According to VASP (PBE, k-mesh), the NV⁻ center in 3C-SiC with two Ge cap atoms and C at the back site under (−2, −2, +0.5)% strain has a zero-phonon transition energy of 0.9910 eV, an inverse radiative decay rate of 99.3 ns and a Stark dipole Δμ_z of 1.06 D.
At the r2SCAN level, PaIr3B2 (P6/mmm) (remark: the magnetic order is undecided) shows an E(lowest non-FM order) − E(FM) of -6 meV per magnetic atom.
At the PBEsol level, 20 µm of 3C-BN, doped to 6e15 cm⁻³ shows an energy relative to the phase-separated binaries of 0.0 meV per atom.
At the r2SCAN level, YPtGa (Pnma) shows a ΔE_f of -1.2 eV atom⁻¹.
At the r2SCAN level, HfRuGa3 (Pm-3m) shows a density of 10.19 g/cm^3, an energy relative to the most stable decomposition products of 58 meV per atom, a cohesive energy of 4.71 eV atom⁻¹ and a N(E_F) of 0.42 per eV per atom.
According to r²SCAN+rVV10, Li₂SnPoO₆ (Pnn2) has a magnetic moment of 0.0 Bohr magnetons per atom.
At the r2SCAN level, CsAlTiO₄ (F4̄3m) shows a density of 3.27 g/cm^3, an energy relative to the most stable decomposition products of 6 meV per atom and a cohesive energy of 5.97 eV atom⁻¹.
At the r2SCAN level, NaTlF4 (P4/mmm) shows a density of 6.52 g/cm^3, an energy relative to the most stable decomposition products of -22 meV per atom and a cohesive energy of 3.47 eV atom⁻¹.
At the r2SCAN level, rock-salt KBr (Fm3̄m) shows a density of 2.74 g/cm^3, an energy relative to the most stable decomposition products of -304 meV per atom and a cohesive energy of 3.08 eV atom⁻¹. As measured, it has a density of 2.75 g/cm³ (cubic, specific gravity) and a cohesive energy of 140.8 kcal/mol, or 3.053 eV per atom (298 K).
According to r2SCAN, CuScSe₂ (C2/m) has a cell volume per atom of 21 A^3/atom.
At the r2SCAN level, the (331) full-Heusler Ru₂TiSi surface shows a surface energy γ of 3.0 J m⁻².
According to B3LYP-D3(BJ), Ti(NMe2)4, 150 °C has a reaction energy on the oxide surface of -1.09 eV.
At the DFT code (PBEsol) level, WSe2: monolayer WSe2 with 2 O and 1 H added, and 1 Se removed, structure fa8547 shows a total energy change from the initial state of -2.86 eV.
At the a hydrogen-like model (on r²SCAN+rVV10's band mass) level, Be on the B site in BPSe₂S₂ (P4̄) (remark: a hydrogen-like estimate) shows a dopant acceptor ionisation energy from the valence-band edge of 0.11 eV and a depth of the deepest CTL from the closest band edge of 0.11 eV.
According to our DFT code (r²SCAN, Freysoldt), three-coordinated O vacancy next to the Ti dopant in HfO₂ (Δμ(O) = −4.5 eV) has a thermal depth of the first trapped electron of 1.84 eV.
According to HSE06, KF (Fm3̄m) has a calculated band-gap energy of 8.4 eV. In the lab, it shows a band gap of 10.9 eV.
At the r2SCAN level, the (101) surface of AcCu (Pnma) shows a surface energy γ of 0.8 J m⁻².
According to r²SCAN+rVV10, TbLuCl6 (R-3) has a ΔE_f of -2.6 eV atom⁻¹.
At the r²SCAN+rVV10 level, the (100) D03 LaMg₃ surface shows a surface energy γ of 1.0 J m⁻².
At the VASP (LDA) level, Ce:{Ca₈Lu₃Y₁}[Mg₄Al₂Sc₂](Si₁₂)O₄₈ shows a cell constant of the host material (a) of 11.875 Å, a photon energy of the emitted light of 2.365 eV and a vibrational linewidth at 300 K of 228 meV.
According to r²SCAN+rVV10, Au2InGa2Sn (R3m) has a cell volume per atom of 22 A^3/atom.
At the HSE (33% exact exchange) with PBEsol spin-orbit shift level, ZnTe doped to 10^17.9 cm⁻³ with arsenic and grown at 700 °C with the anion chemical potential a fraction 0.5 of the way from the anion-poor to the anion-rich limit shows an E_A − E_V of 0.0481 eV.
According to PBE, the (101̄4) CeThN₂ surface (R3̄m) has a WF of 1.9 eV.
At the VASP (PBEsol) level, CuGaO2, doped with 10^20.3 cm⁻³ Mg, grown at 630 °C with anion share 0.6 and copper share 1 shows a log₁₀ of the free-hole density n_h in cm⁻³ of 19.42, an E_A − E_V of 0.452 eV and a log10 of the compensating charge density in cm⁻³ of 14.53.